First-principles data

anti-NiAs-type niobium mononitride by PBE+D2 → density of states within about 0.4 eV of the Fermi level 0.203 states/eV per atom
VMoO2 in P-3m1 by r2SCAN+rVV10 (remark: doubtful) → density of states within about 0.4 eV of the Fermi level 0.542 states/eV per atom
WTiGe2 in Pmm2, orthorhombic, Ga substituting for Ge (next to 6 Ge, 2 Ti and 4 W), 12.5% Ga substitution by PBEsol → density of states within about 0.4 eV of the Fermi level 0.496 states/eV per atom
NbMoN2 in P-6m2, Ta substituting for Nb, 1 in 8 by r2SCAN+SOC → density of states within about 0.4 eV of the Fermi level 0.398 states/eV per atom